{"formula": "antiferrodistortive SrTiO3", "case": "oxygen–titanium divacancy (V_O–V_Ti), charge -1, spin 1/2, on the O site with 4 Sr and 2 Ti at a mean 2.49 Å, about C1 symmetry, nucleus: Sr with 11 O at 2.51 to 2.84 Å, 2.51 Å from the atom with the most spin", "xc": "PBEsol on HSE06 geometries", "remark": "this charge is never the stable one; some of the distortion may be the host's own", "quadrupole coupling eQVzz/h of ⁸⁷Sr [MHz]": -36.5, "net spin on the atom (in its Voronoi cell) [electrons]": -0.003}
{"formula": "amorphous SiO2 with 4.1 OH/nm²", "case": "reaction O-H* + Hf(OiPr)4 → O-Hf(OiPr)3* + iPrOH (Hf(OiPr)4 = tetraisopropoxohafnium), simulation cell cross-section 1.45 nm²", "xc": "HSE06-D3(BJ)//r2SCAN+rVV10", "remark": "r2SCAN+rVV10 missed its lab check on barriers; a lower path may exist; one patch of a glass that a learned potential made; the slab has a lower form", "activation barrier (from the adsorbed state) [eV]": 0.36, "transition-state energy (relative to the separated reactants) [eV]": -1.34}
{"formula": "vacancy-compensated Lu-doped ZrO2 (monoclinic, P21/c) with 12.5% Lu on cation sites and 3.12% vacancies on O sites", "case": "cell and ions relaxed to zero stress, single Zr28Lu4O62 SQS cell", "xc": "r2SCAN+rVV10", "remark": "not checked against measurements", "energy relative to the polar Pca21 phase [meV per formula unit]": -20.6}
{"formula": "bare Si(001)-2×1 surface", "case": "reaction Ge2H6(g) → Ge2H5* + H* (dissociative adsorption) at neighbouring atoms of two dimers in one row (bare Si and bare Si), periodic surface cell, 2.36 nm²", "xc": "transition-state theory on RPBE//r2SCAN+rVV10", "remark": "r2SCAN+rVV10 missed its lab check on barriers", "log10 of the rate of crossing the barrier in s⁻¹ (from the gas at 1 Torr, per free site, 400 °C)": -0.9, "log10 of the rate of crossing the barrier in s⁻¹ (from the gas at 1 Torr, per free site, 600 °C)": -0.4, "log10 of the rate of crossing the barrier in s⁻¹ (from the gas at 1 Torr, per free site, 800 °C)": -0.1, "log10 of the rate of crossing the barrier in s⁻¹ (from the gas at 1 Torr, per free site, 1000 °C)": 0.1}
{"formula": "the aqueous cleavage of the Si-O bond of Si(OSiH3)2F-OSiH3 (a cluster model of SiO2) by F⁻", "case": "3 further explicit waters, etchant at 1 mol/L, associative path", "xc": "ωB97M-V/SMD//B3LYP-D4", "remark": "this method missed its lab check; the change with temperature is unreliable", "Gibbs energy barrier at 80 °C (largest rise from the reactants or any minimum reached first) [kJ/mol]": 91.6, "log10 of the Eyring rate per bond in s⁻¹ (80 °C, 1 mol/L of etchant)": -0.7}
{"formula": "amorphous HfO2 with 6.7 OH per nm²", "case": "reaction O-H* + WCl5 → O-WCl4* + HCl, 1.19 nm² cell, gas at 10 Pa", "xc": "transition-state theory on HSE06-D3(BJ)//r2SCAN+rVV10", "remark": "r2SCAN+rVV10 missed its lab check on sticking probabilities; a higher saddle may lie on the way; one patch of a glass that a learned potential made; other bonds change too; the saddle may be that of another motion; with estimated vibrations", "log10 of the reverse rate constant in s⁻¹ (250 °C)": 12.5, "log10 of the reaction probability per collision (250 °C)": 0.0}
{"formula": "gaseous Ga(NCO)3⁺", "case": "doublet, cation of: tris(isocyanato)gallium", "xc": "ωB97X-D3(BJ)", "zero-point energy [eV]": 1.064}
{"formula": "Mg-substituted wurtzite ZnO (58.3% cation-site substitution)", "case": "stress-free, single Mg28Zn20O48 special quasirandom structure, collective polarization reversal through the hexagonal-BN-like intermediate", "xc": "PBEsol", "remark": "not checked against measurements", "switching barrier [meV per formula unit]": 26.5, "energy of the reversed state relative to the start, with the dopants left in place [meV per formula unit]": -0.1}
{"formula": "gas-phase dissociative electron attachment e⁻ + Ta(OEt) → Ta⁻ + OEt", "xc": "ωB97M-V//ωB97X-D3(BJ)", "remark": "not checked against measurements; an atom's spin-orbit lowering may be too small; a structure keeps a stray imaginary mode", "thermochemical threshold energy at 0 K [eV]": 4.43}
{"formula": "nitrogen at the coincidence-lattice interface between the (111) face of Rh and the (0001) face of Ti", "case": "energetically preferred site, coverage of one solute per 1.00 nm², surface cells matched 16:13, misorientation 13.9°, Ti in-plane strains 1.6% and 1.6%", "xc": "r²SCAN", "remark": "an idealized interface, with no sites tried inside the Ti; a lower, rearranged form isn't counted", "shortest N-Ti distance from the solute [Å]": 1.88, "Voronoi volume of the N solute [Å³]": 10.8}
{"formula": "Al7BN8", "sg": "Cm", "case": "interstitial As, an ordered alloy", "xc": "DD-RSH-CAM", "remark": "a lower state may be missing; this method missed its lab check on levels", "zero phonon line (hole capture at charge +1) [eV]": 3.12, "relaxation energy (hole capture at charge +1) [eV]": 1.55, "mean phonon energy (hole capture at charge +1) [meV]": 51, "classical barrier to nonradiative capture (hole capture at charge +1) [eV]": 0.40, "emission peak if radiative (hole capture at charge +1) [eV]": 1.57, "emission width at 300 K (hole capture at charge +1) [eV]": 0.76}
{"formula": "Sn-doped GaN (P63mc, 2.08% of Ga sites substituted, 9.2×10²⁰ cm⁻³)", "case": "neutral dopants in a periodic supercell, undoped r2SCAN lattice parameters, without SOC", "xc": "LAK on r2SCAN geometries", "remark": "not checked against measurements", "dopant scattering potential for electrons (rms matrix element times cell volume, between states 0.61 Å⁻¹ apart and 1.21 eV from the band edge) [eV Å³]": 160}